Computed values

ZrN (Fm-3m), Ni on Zr's site, rich limits set by the pure elements or spontaneous vacancies, ignoring other compounds; optB86b-vdW on r2SCAN geometries (remark: not checked against measurements); Ni impurity formation energy in the Zr-rich limit, referenced to bulk Ni: 3.57 eV; Ni impurity formation energy in the N-rich limit, referenced to bulk Ni: 0.75 eV